{"compound": "HfO2(-111) (monoclinic, hydroxylated, 2.3 terminal OH nm⁻² + 2.3 bridging OH nm⁻²)", "system": "C atom (bonded to 3 H and Si; one of 6 alike) of intact adsorbed SiMe3(NHSiMe3), adsorbed at an areal density of 0.76/nm²", "method": "PBEsol ΔSCF on r²SCAN+rVV10 geometries", "remark": "not checked against measurements", "core-level C 1s binding-energy shift (relative to C bonded to 3 H and Si in gaseous SiMe3(NHSiMe3)) [eV]": -0.33}
{"compound": "4H-SiC with SiO2 films on its polar faces (model 3)", "system": "C atom (bonded to 1 P at 1.92 Å and 3 Si at 1.92 to 1.95 Å; bonded to the added P; 1.2 Å into the 4H-SiC from the interface at the Si face (0001) of 4H-SiC) at a Si dangling bond (backed by three C) with P in place of the Si (charge 0; 0.5 Å into the 4H-SiC from the interface at the Si face (0001) of 4H-SiC) in a stack", "method": "HSE06 ΔSCF", "remark": "atoms' shifts narrowly missed their lab check; one small model of the interface", "shift in the carbon 1s core-electron binding energy from its mean inside the pristine 4H-SiC [eV]": 0.74}
{"compound": "pristine β-Si3N4(10-10)", "system": "C atom (in C3H9Si; bonded to 3 H and Si; C-Si 1.86 Å; one of 2 alike) of reacted SiMe3Cl (split into C3H9Si (on N) and Cl (on Si)), adsorbed at an areal density of 0.76/nm²", "method": "HSE06 ΔSCF on r²SCAN+rVV10 geometries", "remark": "not checked against measurements; other products may be lower", "ΔE_B(C 1s) relative to C bound to one Si and 3 H in gaseous (CH3)3SiCl [eV]": -1.23}
{"compound": "4H-SiC", "space_group": "P63mc, no. 186", "system": "carbon antisite on the silicon site complexed with titanium substituting for silicon (CSi–TiSi), 4H polytype, charge 0, on the Si site with 4 C at 1.88 to 1.89 Å, atom: C with 3 Si at 1.86 Å and 1 Ti at 2.02 Å, 2.0 Å from the defect", "method": "HSE06 ΔSCF on r²SCAN geometries", "remark": "such values missed their lab check", "carbon 1s core-electron binding energy minus its value at the same site in the defect-free lattice [eV]": -0.54, "C 1s BE shift referenced to the mean over C sites in the pristine host [eV]": -0.56}